With HSE06+D3(BJ), we obtain for an extra hydrogen atom in an interstitial position near the boundary between Al$_{2}$O$_{3}$ (amorphous) and WSe$_{2}$ (monolayer) (0.4 Å into monolayer WSe$_{2}$ from interface 2, bonded to 1 O in charge state +1 and to 1 Al in charge state -1) (remark: one site in one model; a metastable level; its depth differs with its charge; this method missed its lab check; includes rebonding) a vertical level above valence band of monolayer WSe2 (charge 0 to -1) of 1.39 eV, a relaxation energy after the vertical transition (charge 0 to -1) of 0.96 eV and a mass-weighted displacement ΔQ between the charge states (0/-1) of 4.7 amu^½ Å.